First-principles data

According to transition-state theory on r2SCAN+rVV10 (no better than guessing on published processes), the initial uptake of (2,4-dimethylpentadienyl)(ethylcyclopentadienyl)ruthenium after the inhibitor butylphosphonic acid (100 Pa; a full layer wherever it stays) on bare Ru(0001) surface versus a methylated amorphous SiO2 surface used to model SiOCH, with 2.8 Si-CH3 and 1.4 OH per nm² (precursor at 10 Pa) (remark: this method missed its lab check on sticking probabilities; first steps on ideal surfaces, not a film's selectivity; one patch of a glass that a learned potential made; the slab may have a lower form; this approach missed its lab check on selectivity; uptake on Ru(0001) may be too low; uptake on SiOCH is rough) has a log10(R_Ru(0001)/R_SiOCH) for uptake at 150 °C of -67.3 and a log10(R_Ru(0001)/R_SiOCH) for uptake at 250 °C of -54.4.